Calculated properties

crystal, symmetry, functional, total magnetic moment per atom [Bohr magnetons per atom]
Tl3Ce3SnS8, R-3m, r²SCAN+rVV10, 0.1
NiAl2O4, Imma, r²SCAN+U, 0.0
Ni2CoPdTe6, R3, r²SCAN, 0.0
Nb3MoSeS7, R3m, r²SCAN+rVV10, 0.2
CrNpF6, R-3, r²SCAN+U, 0.9
ZnCoTe3O8, C2, r²SCAN+U, 0.0
BaGd2PtO5, P4/mbm, r²SCAN, 0.0
Ba3Mn2S6, I4/mmm, r²SCAN+rVV10, 0.0
TiRhIn, P-62m, r²SCAN, 0.0
VCoPd, C2/m, r²SCAN, 0.0
Mg14NiFeO16, P4/mmm, r²SCAN+U, 0.0
TaFeCoAl, F-43m, r²SCAN, 0.0